Simulation summary

We ran HSE06 on r2SCAN geometries on an O atom (bonded to 1 In and 2 Ga at 1.83 to 2.11 Å) in low-density amorphous structure of InGaZnO4 at 5.53 grams per cubic centimetre (pristine, quenched model 5) (remark: such values missed their lab check; a learned potential made the glass) and found that its ¹⁷O NMR quadrupolar coupling parameter C_Q is 5.98 MHz.